Simulation summary

Task: estimate the DFT-PBEsol result for a neutral Co vacancy in NbCoP (P31m) (27-atom cell, from the pure elements).
Answer: defect formation enthalpy ΔHf 1.57 eV

Q: What does DFT-PBEsol give for a neutral Sb vacancy (next to 3 Sc and 3 Y) in Y5Sc3Sb8 (R-3m) (32-atom cell, from the pure elements)?
A: The defect formation enthalpy ΔHf is 3.09 eV.

Q: What does PET-OMAD-S (machine-learned potential) give for a neutral vacant Pd site (site 5 of 5) in Sc3Pd12Sn (P4/mmm) (32-atom cell, from the pure elements)?
A: The defect formation enthalpy ΔHf is 1.52 eV.

Task: estimate the DFT-r2SCAN result for a neutral Zr-on-Au antisite defect in ZrAuIn (P63/mmc) (36-atom cell, from the pure elements).
Answer: defect formation enthalpy ΔHf 1.68 eV